DFT results

Formula; Case; Theory; Remark; Result
Sc(cyclo[CCHCHCHCH])Cp adsorbed on Al/Sc-terminated Al3Sc(111); -; rev-vdW-DF2; this method missed its lab check; formation energy (against Sc(s), CH4(g) and H2(g)) 8.00 eV
SiH₃SiH₂SiH₂ adsorbate on the silicon-terminated (111) face of C54-structured TiSi₂ already covered by 8.8 additional silicon atoms per square nanometer; cell cross-section 1.36 nm^2; RPBE//rev-vdW-DF2; the same calculation in rev-vdW-DF2 missed its lab check on clean surfaces; "formation energy (against SiH4(g) and H2(g)) 0.07 eV; change in adsorption energy from the clean surface (positive if weaker) -0.35 eV"
Ru(0001) slab with adsorbed atomic Si; -; optB88-vdW//rev-vdW-DF2; the same calculation in rev-vdW-DF2 missed its lab check; formation energy (against SiH4(g) and H2(g)) -1.13 eV
single Cl-for-O substitution in an amorphous oxide with cation composition In:Ga:Zn = 2:3:1; on the oxygen site formerly bound to gallium at 1.86 Å, zinc at 2.05 Å and indium at 2.10 and 2.30 Å, Fermi energy at the conduction band edge, with respect to ½Cl₂ and ½O₂; HISS; "a learned potential made the glass; not checked against measurements; one site in one model"; formation energy (charge +1) 2.91 eV
atomic H adsorbed on Mo(110) precovered with 5.3 CH3 per nm²; 1.12 nm² cell; RPBE//rev-vdW-DF2; the same calculation in rev-vdW-DF2 missed its lab check on clean surfaces; "formation energy (against H2(g)) -0.49 eV; change in adsorption energy from the clean surface (positive if weaker) 0.09 eV"
AlCl₂ adsorbed on the (100) facet of RuAl with Al as the terminating layer; -; rev-vdW-DF2; this method missed its lab check; formation energy (against Al(s), HCl(g) and H2(g)) -3.10 eV
adsorbed Al(N(CH₃)₂)I on Al₃Ti(110) with Al termination; -; rev-vdW-DF2; this method missed its lab check; formation energy (against Al(s), CH4(g), NH3(g), HI(g) and H2(g)) -1.42 eV
an O vacancy near the interface of amorphous SiO2 on amorphous InGaZnO4; 1.3 Å into the amorphous InGaZnO4 from interface 1, at a site bonded to 1 Ga + 2 In, Fermi level at the VBM of amorphous InGaZnO4, against O2 molecules; HSE06; "one site in one model; not checked against measurements"; formation energy (charge +1) 1.48 eV
one extra H2O molecule (intact or dissociated into two OH groups) in a-InGaZnO₄ (cooling rate 3 K/ps); at a site beside a void where it rests at charge 0 as two hydroxyls, with O bonded to Zn at 1.94 Å, Zn at 2.10 Å, In at 2.24 Å, and O bonded to Zn at 2.13 Å, In at 2.23 Å, In at 2.26 Å, Fermi level at the conduction band minimum, against water vapour; r2SCAN; "a learned potential made the glass; not checked against measurements, and a related check on crystals missed; without dispersion; one site in one model"; formation energy (charge 0) -1.04 eV
c-CCH₂CH₂CHCHCH₂CH₂CH/Rh(211); -; rev-vdW-DF2; this method missed its lab check; formation energy (against CH4(g) and H2(g)) 5.80 eV
CH₃N(C)CH₂CNCH₂ on the (0001) surface of cobalt; -; rev-vdW-DF2; this method missed its lab check; formation energy (against CH4(g), NH3(g) and H2(g)) 5.84 eV
N_O in a-In₂O₃; site average, E_F at the conduction-band edge, referenced to ½N₂ and ½O₂; r2SCAN; "a learned potential made the glass; not checked against measurements, and a related check on crystals missed; a single hole may be bound too weakly"; formation energy (charge 0) 4.69 eV
F on O's site in amorphous In-Ga-Zn oxide (In:Ga:Zn = 2:1:3); at an O site originally bonded to Zn at 1.98 Å, Zn at 2.02 Å, In at 2.07 Å, In at 2.23 Å, Fermi level at the conduction band minimum, against ½F2 and ½O2; r2SCAN; "a learned potential made the glass; not checked against measurements; one site in one model; in a larger cell the conduction band may take its electrons; includes a lasting rearrangement of the glass"; formation energy (charge -1) 1.98 eV
Mo(CH3C(CH2)(CH3)N) adsorbed on Mo/Si-terminated tetragonal MoSi2(110); -; optB88-vdW//rev-vdW-DF2; the same calculation in rev-vdW-DF2 missed its lab check; formation energy (against Mo(s), CH4(g), NH3(g) and H2(g)) 3.60 eV
Cl on O's site in amorphous In-Zn oxide (In:Zn = 2:1); at an O site originally bonded to In at 2.05 Å, In at 2.10 Å, In at 2.20 Å, In at 2.34 Å, Fermi level at the conduction band minimum, against ½Cl2 and ½O2; HSE06 (relaxed in HSE06); "a learned potential made the glass; not checked against measurements; one site in one model; includes a lasting rearrangement of the glass"; "formation energy (charge +1) 0.90 eV; formation energy (charge -1) 4.05 eV"
Ir(acac)2 on Ir(211); acac: acetylacetonate; rev-vdW-DF2; this method missed its lab check; formation energy (against Ir(s), CH4(g), H2O(g) and H2(g)) 7.49 eV